DFT results

r2SCAN+rVV10 run on cubic GeIn4Se4 (Pa-3) finished: elastic constant C11 = 47.2 GPa, elastic constant C12 = 26.3 GPa, elastic constant C44 = 22.9 GPa
r2SCAN+rVV10 run on Ba8As5F (I-4) finished: D_calc = 5.22 g/cm^3
r2SCAN meta-GGA run on orthorhombic ordered Mo3Ge0.75Si0.25 (Pmmm) finished: N(E_F) = 0.47 per eV per atom
r2SCAN meta-GGA run on monoclinic Mn2Te4Ti (C2/m) finished: partial DOS of Mn 3d states at E_F per eV and Mn atom = 0.093, partial DOS of Ti 3d states at E_F per eV and Ti atom = 0.94, partial DOS of Te 5s states at E_F per eV and Te atom = 0.006, partial DOS of Te 5p states at E_F per eV and Te atom = 0.29